First-principles data

crystal	system	functional	length of the longest Cl-Si bond within the adsorbed species [Å]	length of the Si–Si bond in the adsorbed state [Å]
Si2Cl6 on IrSi(011) (axes b < a < c), Si termination, precovered with 10.2 P per nm²	in-plane cell area 1.57 nm²	rev-vdW-DF2	2.06	2.37